Simulation summary

An O atom (bonded to 1 In, 1 Ga and 1 Zn; 3.78 Å from the defect) at an O vacancy (charge 0; the missing O was bonded to 2 In and 1 Zn; nearest metals In at 1.6 Å, In at 2.3 Å, Ga at 2.8 Å, Zn at 2.9 Å and Ga at 3.4 Å) in amorphous indium gallium zinc oxide with an atomic ratio of In:Ga:Zn = 3:2:1 was studied in HSE06 on r²SCAN geometries (remark: such values missed their lab check; a learned potential made the glass), where its ¹⁷O C_Q equals -3.69 MHz. Within rev-vdW-DF2//r²SCAN+rVV10, the reaction AlMe3 → AlMe2* + Me* (AlMe3 = trimethylaluminium) at a full inhibitor layer of acetic acid (bound by AcOH → C2H3O2* + ½ H2; 6.7 per nm²), less one molecule per cell, on clean (111) facet of Cu (1.48 nm² supercell) (remark: not checked against measurements; from a constrained structure, not a true saddle; the inhibitors move aside, over an unknown barrier; the true top may be higher) is found to have a saddle-point energy relative to the isolated reactants of -0.06 eV, a reaction barrier from the adsorbed state of 0.76 eV and a change in transition-state energy on inhibition, inhibited minus uninhibited, most favourable site on each surface of 0.50 eV. Within r²SCAN+rVV10, SiCl2 adsorbed on clean Si(100)-(2×2), primitive cell, buckled dimers (coverage 0.85 per nm², reacted: split into SiCl (on Si) and Cl (on Si), 1 Si-Cl bond opened) (remark: this method missed its lab check; other products may be lower) is found to have an adsorption energy of the reacted state relative to the gas-phase molecule (negative if exothermic) of -3.06 eV. Within B3LYP-D4/C-PCM with no outer waters, water-solvated H4P2O7 (singlet, closed by a hydrogen bond from an acidic OH to another of its oxygens, protonated at phosphoryl O ×4; ligand, in any protonation state: pyrophosphate) is found to have a highest harmonic frequency of 3721 cm-1. Within r²SCAN+rVV10, (1-ethyl-1,4-cyclohexadiene)(ethylbenzene)ruthenium adsorbed on a full inhibitor layer of 3-hexyne (bound by hexyne → C6H9* + ½ H2; 2.8 per nm²), less one molecule per cell, on bare TiN(100) (1.78 nm² cell) (remark: not checked against measurements) is found to have an adsorption energy for molecular (undissociated) adsorption, negative if favorable of -1.04 eV. Within PBEsol, perovskite-phase CaTiO3 ((110) film at +2% biaxial strain, space group Pna21, pseudocubic axes a ≤ b) (remark: not checked against measurements; the cell is polar, so this may be a frozen ferroelectric's response) is found to have a P_ion (formal charges) of 15.5 μC/cm². The hop of a single Mn impurity into an adjacent Ru vacancy in hexagonal Ru in No. 194 (hop length 2.7 Å, hop vector (1, 1, 0) in units of the lattice vectors a, b, c) was studied in PBEsol + a wind-force scattering model (remark: the same calculation in r2SCAN missed its lab check; the calculated sign isn't robust; its sign is often wrong in transition metals), where its wind effective valence times resistivity, K, with the current parallel to the atomic jump (negative sign for a wind force along the electron flow) equals 14 μΩ·cm. Within ωB97M-V//ωB97X-D3(BJ), the gas-phase dissociation MgEt(OH)⁻ → MgEt + OH⁻ (remark: not checked against measurements) is found to have an energy of dissociation at 0 K of 3.12 eV. The band of the C-H stretch of CH3 bonded to N (mixed with the symmetric C-H stretch of CH3 bonded to N; the 3rd highest in wavenumber of 3 such; 2 modes per cell) at the reacting site after the step N-H* + HfCp(NMe2)3 → N-Hf(C5H5)(NMe2)2* + HNMe2 on NH2/NH-terminated β-Si3N4(0001) (6.0 NH2 nm⁻², 6.0 NH nm⁻²) (cell area 1.5 nm²) was studied in r²SCAN+rVV10 (remark: not checked against measurements; the product may have lower forms), where its absolute IR intensity A per cell (E-field perpendicular to the surface) equals 15 km/mol. the gas-phase reaction Ir(EtCp)(cod) → IrH(cod) + cyclo[C(CHCH3)CHCHCHCH] (cod: 1,5-cyclooctadiene) was studied in PBE0-D3(BJ), where its imaginary frequency of the transition state (magnitude) equals 1663 cm-1, its breaking C-H bond distance at the TS equals 1.725 Å, its breaking Ir-C bond distance at the TS equals 2.157 Å and its length of the forming Ir-H bond in the transition state equals 1.787 Å. An In atom (bonded to 5 O; 2.67 Å from the defect) at interstitial H (charge -1; as a hydroxyl; nearest metals Zn at 2.4 Å, In at 2.7 Å, Zn at 2.8 Å, In at 2.9 Å and In at 2.9 Å) in InGaZnO4 (amorphous, low density, 5.24 g/cm³) was studied in r²SCAN (remark: not checked against measurements; a learned potential made the glass; it may ionize in a larger cell; metals trap two of the electrons, and in HSE06 such forms are almost never as stable as charge +1; without the cell's charged background, about 0.2 eV higher per unit of positive charge; with the core hole its sign may differ), where its initial-state In 1s core-level binding energy shift relative to the In average in the defect-free film equals 0.14 eV and its initial-state chemical shift of the In 1s XPS binding energy from the same atom's defect-free value equals 0.17 eV. Within r²SCAN+rVV10, N2H4 adsorbed on the amorphous Al2O3 surface carrying 7.2 OH per square nanometre (molecularly adsorbed at 0.90 per nm²) (remark: one small patch, and a learned potential made the glass; the surface is metastable, as it has a lower form) is found to have a length of the shortest adsorbate-to-surface N-Al bond of 2.07 Å, a d_min(H···O) for N-H···O hydrogen bonds donated by the adsorbate of 2.05 Å, a largest change in N-N bond length on adsorption of 0.010 Å and a largest N-H bond length change, adsorbed minus free molecule of 0.007 Å. Within PBEsol, N-doped Pca2₁ ZrO2 with N substituting on 6.25% of the anion sublattice and compensating O vacancies on 3.12% of O sites (Zr32O58N4 supercell, cell shape and volume relaxed to zero stress) (remark: not checked against measurements; the polar phase is strongly distorted; a more distorted form of the stress-free polar phase is lower) is found to have a K_VRH of 213 GPa and a GH of 92 GPa. Within RPBE, a lone Hf ad-atom on Co(0001) is found to have a dTS(ad–Co), shortest, lowest-barrier hop of 2.33 Å, a zTS − z_top(clean) for the lowest-barrier hop of 1.85 Å, a net Bader charge at the saddle point of the lowest-energy hopping path of 0.96 e and a Hirshfeld spin moment (absolute value) of the diffusing adatom at the top of the lowest hopping barrier of 0.61 μB. Within PBE0-D3(BJ)/SMD//B3LYP-D4, the aqueous cleavage of the Si-H bond of Si(SiH3)3-H (a cluster model of silicon) by water (helped by HF) (3 further explicit waters, etchant at 1 mol/L, associative path) (remark: this method missed its lab check) is found to have a complexation free energy at 25 °C (reactant complex minus separated reactants) of 29.6 kJ mol⁻¹, a Gibbs free energy of the first transition state (Si-O bond formation and 2 H transfers) relative to the separated reactants at 25 °C of 129.4 kJ mol⁻¹, a G(adduct intermediate) − G(separated reactants) at 25 °C of 125.8 kJ mol⁻¹ and a Gibbs free energy of the product complex relative to the separated reactants at 25 °C of -5.4 kJ mol⁻¹. Within DD-r²SCAN, the B–vacancy complex (B_Si–V_O) in low quartz (SiO2) (total magnetization (μB): 0 for q = +1, 1 for q = 0, metastable minimum for q = +1) (remark: the carrier changes its orbital on the way; such barriers missed their lab check, and real ones can be far lower) is found to have a Marcus barrier height for electron trapping at the defect with charge +1 of 0.62 eV, a classical hole capture barrier at charge 0 from the configuration coordinate diagram of 1.66 eV and a Marcus barrier for hole capture in charge state 0 of 0.61 eV. Within HSE06+rVV10 on r²SCAN+rVV10 geometries, one Mo atom on free-standing monolayer 1H-MoS2 with three empty S columns about one ring (remark: not checked against measurements; leaving the opening costs more) is found to have a penetration barrier through the sheet from the landing site of 1.89 eV. B at the coincidence interface of Rh(111) with N-terminated TiN(111) (one solute atom per 1.00 nm², matched at 16:13 surface cells, rotated by 13.9°, TiN strained by -0.4% and -0.4%) was studied in PBEsol (remark: the same calculation in r2SCAN missed its lab check; an idealized interface, with no sites tried inside the TiN), where its Rice-Wang change in work of separation per solute atom, solute on the Rh fracture surface (negative if embrittling) equals -0.10 eV. Within r²SCAN + a Boltzmann size-effect model, B2 ScAg ((111) surface orientation, in-plane transport direction orthogonal to [10-1], no grain boundaries, purely diffuse surface scattering) (remark: not checked against measurements; its bulk resistivity comes from a calculation that missed its lab check) is found to have a thin-film resistivity at 295 K and 5 nm thickness of 31.9 μΩ·cm, a thin-film resistivity at 295 K and 10 nm thickness of 25.1 μΩ·cm and a thin-film resistivity at 295 K and 20 nm thickness of 21.9 μΩ·cm. An O atom (bonded to 1 In and 2 Ga; 2.27 Å from the defect) at an O vacancy holding one H (charge +1; as H on metal; the missing O was bonded to 3 Ga; nearest metals Ga at 2.0 Å, Ga at 2.2 Å, Ga at 2.7 Å, Ga at 3.0 Å and Ga at 3.3 Å) in amorphous In-Ga oxide (In:Ga = 1:5) was studied in LAK on r²SCAN geometries (remark: such values missed their lab check; a learned potential made the glass; includes a lasting rearrangement of the glass), where its ¹⁷O C_Q equals 5.76 MHz. Within ωB97M-V//ωB97X-D3(BJ), the gas-phase dissociation Ti(tBu)Cl3⁻ → TiCl3 + tBu⁻ (remark: not checked against measurements) is found to have an energy of dissociation at 0 K of 4.36 eV. Ru(chd) adsorbed on Al-terminated RuAl(100) (chd: 1,3-cyclohexadiene) was studied in optB88-vdW//rev-vdW-DF2 (remark: the same calculation in rev-vdW-DF2 missed its lab check), where its E_f [reference phases: Ru(s), CH4(g), H2(g)] equals 5.32 eV. Within ωB97M-V//ωB97X-D3(BJ), the gas-phase dissociation AlH2(SMe) → AlH2 + SMe (remark: not checked against measurements) is found to have a D_0 of 3.94 eV. An unsupported (111) film with a thickness of 4.98 nm, made of cubic Pt in No. 225 (22 ML thick) was studied in PBEsol (remark: not checked against measurements), where its energy ΔE above the bulk crystalline phase (T = 0 K) equals 0.069 eV per atom and its excess energy normalized by the nominal surface area at 0 K equals 1.82 J/m².